Calculated properties

At the PBE0@PBE level, an AsNaSr(10-10) slab (space group P-62m) (20.2 Å film) shows a theoretical minimum direct energy gap of 1.742 eV.
At the DFT-HSE06 level, Ge3N8SiSn2 (space group Pm) (remark: doubtful: it includes the strain energy of another functional's geometry) shows a mixing energy relative to Ge3Si3N8 and Ge3Sn3N8 in the P-6 structure of 55.00 meV atom⁻¹.
According to DFT-r2SCAN, an InKS2(11-20) slab (space group R-3m) (5.8 Å film) has an electron affinity (EA) of 2.60 eV.
At the DFT-r2SCAN level, a Cd3SSe2(010) slab (space group Imm2) (12.7 Å film) (remark: doubtful: it includes the strain energy of another functional's geometry) shows a specific surface energy of 0.36 J m-2.
At the DFT-PBEsol level, Ag substituting for Pd (site 2 of 3) in NiPd (space group P4mm) (8.33% Ag) shows a unit-cell edge length a of 2.667 Å, a c-axis lattice parameter of 10.67 Å, a mean dopant-site bond length (CN = 12) of 2.698 Å and a lattice volume change on a per-atom basis of 0.598 %.
At the DFT-PBE level, Cl_O (site 2 of 3) in thortveitite-type cadmium pyroarsenate (space group C2/m) (1 in 21) shows a ΔE_sub of 1.88 eV.
According to SevenNet-l3i5 (machine-learned potential), cadmium metastannate (space group C2/m) has a formation enthalpy of -1.35 eV atom⁻¹.
According to WC, a ReSi4Ta(100) slab (space group C2/m) (7.9 Å film) has a work function φ of 4.86 eV.
According to DFT-PBEsol, a cupric oxide(101) slab (space group P4_2/mmc) (12.6 Å film) has a mean density of states in a window of roughly ±0.2 eV centred on EF of 0.595 states/eV per atom.
According to PW91, Mn6FeCu (space group Pm-3) (remark: doubtful) has a mean density of states in a window of roughly ±0.4 eV centred on EF of 1.453 states/eV per atom.
At the revPBE level, MnNiTe4Zr12 (space group P-62m) (remark: doubtful: it includes the strain energy of another functional's geometry) shows a mixing energy relative to Zr6MnTe2 and Zr6NiTe2 in the P-62m structure of -3.616 meV atom⁻¹.
According to DFT-PBE, Fe3Ni2 (space group Immm) has a mean atomic volume of 11.5 A^3/atom.